r2SCAN+rVV10 predicts that an F atom (in HF, which has no bond to the surface; bonded to H) of reacted XeF2 (split into Xe (with no bond to the surface), F (on Ru) and HF (with H from the slab, with no bond to the surface)) on Ru(0001) with 1 ML of H in fcc sites (areal coverage of 0.99 per square nanometer) (remark: other products may be lower) has a bond length F-H of 0.93 Å and a height above the adsorbate-free surface's top heavy atom of 3.5 Å.